Within r2SCAN, W substituting for Si at the Σ5 (310)[001] symmetric tilt grain boundary in fluorite CoSi2 (one solute atom per 0.89 nm²) (remark: not checked against measurements; the solute relaxes over 1 Å off that site) is found to have a segregation energy from a substitutional site in bulk CoSi2 (negative if bound) (most stable site) of -0.65 eV.